With r2SCAN meta-GGA, we obtain for interstitial Mn in monoclinic HfO2 in P21/c (remark: this charge state isn't settled) a Bader charge of the Mn atom in charge state +1 of 0.94 e.
With r2SCAN+rVV10, we obtain for the point defect Mn_Mo in 2H-MoS2 in #194 a Bader charge of the Mn atom in charge state 0 of 1.07 e, a Bader charge of the Mn atom in charge state -1 of 1.10 e and a Bader charge of the Mn atom in charge state -2 of 1.14 e.